Computed values

crystal	symmetry	system	method	remark	result
B<sub>4</sub>As<sub>3</sub>P	Pmn2<sub>1</sub>	-	HSE06	-	net magnetic moment 0.00 μB per atom
Sm<sub>3</sub>AsS<sub>3</sub>	R3c	-	r2SCAN+rVV10	-	volume 22.2 Å³ per atom
BiPb<sub>3</sub>Te<sub>4</sub>	Pm-3m	-	r2SCAN	the magnetic order is undecided	largest atomic moment 0.06 μB; magnetisation 0.00 T; size of the spin polarisation at Fermi level 4 %; lead of parallel spins over the best other order 0.0 meV per magnetic atom
Bi<sub>2</sub>NiLa<sub>5</sub>	Pnma	-	r2SCAN	the magnetic order is undecided	net magnetic moment 0.10 μB per atom
YNdB<sub>2</sub>N<sub>4</sub>	P1	-	TASK	4f levels left out	computed band gap 3.27 eV
IrGaNd<sub>2</sub>O<sub>6</sub>	P2<sub>1</sub>/c	-	HSE06	4f levels left out	computed least direct gap 3.26 eV; computed band gap with spin-orbit coupling 3.09 eV
AuCuZrP<sub>2</sub>	P3m1	-	r2SCAN	-	density 8.07 g/cm³; energy above competing phases 141 meV/atom; cohesive energy 4.54 eV/atom; states at Fermi level 0.11 per eV per atom
HgZnSeS	R3m	-	r2SCAN+rVV10	-	volume 23.9 Å³ per atom
Ti<sub>23</sub>Ca<sub>8</sub>Sr<sub>16</sub>TeO<sub>72</sub>	P1	-	r2SCAN	-	formation energy -3.38 eV per atom
Ag<sub>2</sub>Pt<sub>2</sub>OsRe	P2/m	-	r2SCAN	-	bulk modulus 219 GPa
Hf<sub>13</sub>Y<sub>10</sub>N<sub>24</sub>	P-3m1	-	r2SCAN	-	density 9.81 g/cm³; energy above competing phases 31 meV/atom; cohesive energy 7.03 eV/atom; states at Fermi level 0.19 per eV per atom
RbKNa<sub>2</sub>Bi<sub>2</sub>Si<sub>2</sub>O<sub>13</sub>C<sub>2</sub>	P-1	-	HSE06	-	computed least direct gap 5.08 eV
AlBeHgCuTe<sub>4</sub>	I-4	-	r2SCAN	-	bulk modulus 52 GPa
Sr16Co7PdMo8O48	P-1	-	r2SCAN+U	-	density 5.74 g/cm³; energy above competing phases 19 meV/atom
Sc<sub>3</sub>AsS<sub>3</sub>	I4<sub>1</sub>32	-	r2SCAN	-	formation energy -2.01 eV per atom
BiPt<sub>2</sub>Sb	Pbcm	-	r2SCAN+rVV10	-	density 13.81 g/cm³; energy above competing phases 1 meV/atom; cohesive energy 4.75 eV/atom; states at Fermi level 0.45 per eV per atom
Sc<sub>23</sub>AgSe<sub>24</sub>S<sub>24</sub>	P1	-	r2SCAN	-	shear modulus 29 GPa; Young's modulus 73 GPa
Cd<sub>4</sub>Se<sub>3</sub>S	Pmn2<sub>1</sub>	(100) face	r2SCAN+rVV10	-	surface energy 0.46 J/m²
PtLa<sub>2</sub>O<sub>4</sub>	I4/mmm	-	HSE06	-	computed least direct gap 2.29 eV
ScCu<sub>3</sub>O<sub>6</sub>	C2/m	-	r2SCAN+U+rVV10	-	shear modulus 45 GPa; Young's modulus 117 GPa
Al<sub>2</sub>Tl<sub>4</sub>SiTe<sub>2</sub>S<sub>5</sub>	P-1	-	r2SCAN+rVV10	-	shear modulus 11 GPa; Young's modulus 28 GPa
Ga<sub>15</sub>MnAs<sub>15</sub>Te	R3m	-	r2SCAN	-	net magnetic moment 0.00 μB per atom
ErV17B36	P6/mmm, #191	-	r2SCAN	-	density 5.50 g/cm³; energy above competing phases 28 meV/atom; states at Fermi level 0.38 per eV per atom
NbTaTi<sub>2</sub>C<sub>4</sub>	I-4m2	-	PBEsol	-	formation energy -0.83 eV per atom
GaRbGe<sub>4</sub>Se<sub>10</sub>	I-4	-	HSE06	-	computed least direct gap 2.91 eV; computed band gap with spin-orbit coupling 2.72 eV
Ti<sub>2</sub>GeSeS<sub>4</sub>	P2<sub>1</sub>/m	(10-2) face	r2SCAN	-	surface energy 0.10 J/m²
ZnCu<sub>4</sub>AgO<sub>8</sub>	I-4m2	-	r2SCAN	-	volume 10.6 Å³ per atom
Y<sub>5</sub>Te<sub>6</sub>	R-3m	(0001) face	r2SCAN+rVV10	-	surface energy 0.14 J/m²
delafossite AgScO2	R-3m	-	r2SCAN	no self-trapped carrier was found	hole self-trapping energy 0.00 eV
V<sub>4</sub>Mg<sub>2</sub>B<sub>10</sub>F	C2/m	-	r2SCAN	-	density 4.23 g/cm³; energy above competing phases 109 meV/atom; cohesive energy 5.81 eV/atom; states at Fermi level 0.32 per eV per atom
Tl2ZnSnS4	I-42m	-	r2SCAN	-	formation energy -0.60 eV per atom
Li<sub>2</sub>SbF<sub>5</sub>	Cm	-	HSE06	-	computed least direct gap 6.80 eV